Within r²SCAN ΔSCF, a pair made of a Ta-on-Hf substitution and a Mg-on-Hf substitution in monoclinic HfO2 (charge -1, atom: Ta with 7 O at 1.90 to 2.24 Å, part of the defect) (remark: such values missed their lab check, which had only other elements; the frozen core may make Ta's shifts 10 to 20% too large) is found to have a Ta 4f XPS chemical shift vs. Ta on the Hf site (q = +1) of -0.58 eV, a Ta 4f initial-state CLS vs. Ta_Hf (q = +1) of -0.61 eV and a final-state contribution to the Ta 4f core-level shift relative to Ta on the Hf site in charge state +1 of 0.03 eV.
Within PBEsol ΔSCF on r²SCAN geometries, a Ta atom (bonded to 5 N at 1.97 to 2.53 Å; 2.0 Å from the defect's centre; in the electrode's outer plane) at an O vacancy (2.0 Å into the monoclinic HfO2(001) from the electrode's outer plane) in a stack of TaN(001)/m-HfO2(001)/TaN(001) stack (remark: atoms' shifts narrowly missed their lab check; one small model of the interface; the stack has a lower, rebuilt form; atoms move off their sites) is found to have a ΔBE (Ta 4f, same atom, with defect minus without) of -0.04 eV, a Ta 4f binding-energy shift excluding final-state screening, vs. the same atom with no defect of -0.03 eV and a final-state component of the Ta 4f CLS vs. the same atom in the defect-free cell of -0.01 eV.
A Ta atom (bonded to 5 N at 2.22 to 2.28 Å; 1.8 Å from the defect's centre; 4.4 Å into the electrode from the electrode's outer plane) at an N vacancy (4.4 Å into the electrode from the electrode's outer plane) in a stack of amorphous Al2O3 between TaN(001) electrodes with 4.8 more O per nm² was studied in r²SCAN ΔSCF (remark: atoms' shifts narrowly missed their lab check; one small model of the interface; the stack has a lower, rebuilt form), where its ΔBE (Ta 4f, same atom, with defect minus without) equals -0.69 eV.
A pair made of an interstitial H atom and a Ta-on-W substitution in 2H-WS2 (P6_3/mmc) (2H polytype, at the measured lattice, charge 0, atom: Ta with 1 H at 1.91 Å and 6 S at 2.42 to 2.47 Å, part of the defect) was studied in PBEsol ΔSCF on r²SCAN geometries (remark: such values missed their lab check, which had only other elements; the frozen core may make Ta's shifts 10 to 20% too large), where its Ta 4f XPS chemical shift vs. Ta on the W site (q = -1) equals 0.76 eV.